Calculated properties

crystal, symmetry, system, method, remark, result
tetragonal Sn₃Ga₂Zn₃N₈, P-4, -, PBEsol, -, formation energy from the elements -0.15 eV per atom
monoclinic LaCaN₄, C2, "neutral Nᵢ, 24-atom cell, μi = μi(pure element)", r²SCAN+SOC, doubtful: it includes the strain energy of another functional's geometry, defect formation energy 1.79 eV
Al5Ga3N4P4, P1, -, HSE06, -, density ρ 3.625 g cm⁻³; mean nearest-neighbour distance 2.030 Å; unit-cell parameter a 6.027 Å; b lattice parameter 6.961 Å; unit-cell edge length c 7.002 Å; mean nearest-neighbour distance of Ga 1.996 Å
Ir2Al3, P-3m1, "neutral Al interstitial, 45-atom cell", SCAN+rVV10, -, DOS within ~0.4 eV of EF 0.455 states/eV per atom
(101) tetragonal Au₂IrMg₃ surface, P4/mmm, thickness t = 15.0 Å, PBEsol, -, surface energy γ 1.53 J m-2
Zr4AgZn, P4/mmm, "neutral Zn-on-Ag antisite, 24-atom cell, from the pure elements", PBEsol, -, defect formation energy -0.01 eV
tetragonal Al₃Ni₂Ru₃Ti₂, P4mm, -, PBEsol, -, lowest zone-center optical phonon frequency (negative if imaginary) 76.95 cm-1
AgSn, I4/m, -, r²SCAN+D3(BJ), -, DOS within ~0.2 eV of EF 0.362 states/eV per atom